DFT results

crystal, space group, case, method, remark, result
Al(EtCp)I2 adsorbed on Al/Co-terminated CoAl(110), -, -, detailed balance with unit sticking on r2SCAN+rVV10//rev-vdW-DF2, "the same calculation in rev-vdW-DF2 missed its lab check on binding energies; a bond is so stretched that an adsorbate may be little more than its pieces; some starts fell apart, so it may be short-lived; the slab's lower magnetic state isn't used", log10 of the rate constant for desorption in s⁻¹ at 200 °C -29.6; log10 of the rate constant for desorption in s⁻¹ at 300 °C -21.0; log10 of the rate constant for desorption in s⁻¹ at 400 °C -14.9
clean Ru(0001) surface, -, "reaction [C6H5N]H* + SiH(NMe2)3 → [C6H5N]SiH(NMe2)2* + HNMe2 (SiH(NMe2)3 = tris(dimethylamino)silane) at a full inhibitor layer of aniline (bound by aniline → C6H6N* + ½ H2; 1.9 per nm²), supercell area 1.57 nm², p_gas = 10 Pa", transition-state theory on optB88-vdW//r2SCAN+rVV10, not checked against measurements; with estimated vibrations, log10 of the rate constant from the adsorbed state in s⁻¹ at 250 °C -1.4
O interstitial in amorphous In-Zn-O (In:Zn = 2:1), -, "at a site where it rests at charge 0 as a peroxide ion, with O bonded to In at 2.22 Å, In at 2.25 Å, and O bonded to In at 2.22 Å, In at 2.31 Å, Zn at 2.40 Å, Fermi level at the conduction band minimum, against ½O2", HSE06, "a learned potential made the glass; not checked against measurements, and a related check on crystals missed; one site in one model", formation energy in charge state 0 0.74 eV; formation energy in charge state -2 -0.41 eV
"amorphous Si3N4, surface groups: 4.3 NH2/nm² + 4.3 NH/nm²", -, "reaction Mo(CO)6 → MoC6O6(NH2)* (in which the surface's Si-N bond parts, with what it took from the surface in brackets) at a full inhibitor layer of pivalic acid (bound by tBuCOOH + NH2* → C5H9O2* + NH3; 3.4 per nm²), less one molecule per cell,, supercell area 1.16 nm², p_gas = 10 Pa", transition-state theory on optB88-vdW//r2SCAN+rVV10, not checked against measurements; its edge-sharing tetrahedra may be unusually reactive; one patch of a glass that a learned potential made; the slab has a lower form; with estimated vibrations, log10 of the rate constant from the adsorbed state in s⁻¹ at 250 °C -11.0
La2O3, P-3m1, "A-type structure, in shear on (11-20) along [0001], other stresses relaxed", r2SCAN, "the indices depend on the axes' setting, which may be turned 180° about c from the usual one", volumetric strain at a shear strain of 38.5% 8.7 %
monoclinic HfO2, P21/c, "interstitial Ir, net spin 2 μB at charge +5 and 1 μB at charge +4", r2SCAN, an unsure charge correction; one charge would lose its carrier to a band; the host itself traps this carrier about as well; this method missed its lab check, (4+/5+) charge transition level above the VBM -0.45 eV; (4+/5+) charge transition level below the CBM 5.03 eV
wurtzite Zn0.67Mg0.33O with In on 8.33% of the cation sites and compensating vacancies on 4.17% of the cation sites, -, "stress-free, one quasi-random Zn26Mg16In4O48 cell, single domain", r2SCAN+rVV10, this method missed its lab check, "piezoelectric modulus d33 87.0 pm/V; piezoelectric modulus d31 -29.5 pm/V; piezoelectric modulus d15 -7.5 pm/V; effective d33,f of a film clamped by its substrate, along c 26.24 pm/V"
amorphous In-Ga-Zn-O (In:Ga:Zn = 1:3:6), -, "O atom (neighbours Ga at 1.93 Å (which has 4 O), Zn at 1.96 Å (3 O), Zn at 1.97 Å (4 O), In at 2.25 Å (6 O); 2.26 Å from the defect) at an O vacancy (charge 0; the missing O was bonded to 2 In, 1 Ga and 1 Zn; nearest metals Zn at 1.8 Å, In at 1.8 Å, Ga at 2.3 Å, In at 2.6 Å and Zn at 3.3 Å)", r2SCAN, not checked against measurements; a learned potential made the glass; it may ionize in a larger cell; with the core hole its sign may differ, "O 1s binding energy shift in the initial-state approximation, relative to the O mean in the pristine film 0.12 eV; initial-state O 1s core-level binding energy shift relative to the same atom in the defect-free structure 0.69 eV"
wurtzite CoO(0001) with 5.7 bridging OH per nm² (a model of native cobalt oxide), -, "reaction [C4H9S]* + Hf(NMe2)4 → NMe2* + [C4H9S]Hf(NMe2)3 (Hf(NMe2)4 = tetrakis(dimethylamido)hafnium) at a full inhibitor layer of butanethiol (bound by BuSH + OH* → C4H9S* + H2O; 5.7 per nm²), supercell area 1.40 nm², p_gas = 10 Pa", transition-state theory on optB88-vdW//r2SCAN+rVV10, "not checked against measurements; from a constrained structure, not a true saddle; this method nearly closes the oxide's gap; with estimated vibrations", activation energy for reaction out of the adsorbed state from the Arrhenius equation at 250 °C 8.49 eV; log10 of the rate constant from the adsorbed state in s⁻¹ at 250 °C -71.9; log10 of the reactive sticking coefficient at 250 °C -84.6
amorphous In2O3, -, "In atom (bonded to 5 O at 2.04 to 2.55 Å), quenched sample no. 2, free of defects", LAK on r2SCAN geometries, "such values missed their lab check, which had only other elements; a learned potential made the glass", ¹¹⁵In quadrupolar coupling constant C_Q 298 MHz
α-Al2O3, -, "C-for-Al substitution (CAl), charge state +1, off-center C, free-carrier scattering neglected, defect concentration 1×10²⁰ cm⁻³, directionally averaged", HSE06 (partly with r2SCAN force constants) + T-matrix and Boltzmann transport, the same calculation in r2SCAN missed its lab check on dopants that give free carriers; the defect's scattering is probably a little low, "κ_L (300 K, boundary MFP 20 nm) 10.2 W/m-K; κ_L (300 K, boundary MFP 100 nm) 16.1 W/m-K; κ_L (300 K, boundary MFP 1000 nm) 23.9 W/m-K"
decomposition of chemisorbed or physisorbed IrF4 to surface-bound IrF3 and F on Al/Ir-terminated IrAl(110), -, -, harmonic transition-state theory on RPBE//rev-vdW-DF2, the saddle has no imaginary mode on a rigid slab; further bonds break past the saddle, log10 of the forward rate constant in s⁻¹ at 200 °C 7.9; log10 of the forward rate constant in s⁻¹ at 300 °C 9.0; log10 of the forward rate constant in s⁻¹ at 400 °C 9.8; log10 of the reverse reaction rate per site in s⁻¹ at unit coverages and 300 °C 3.2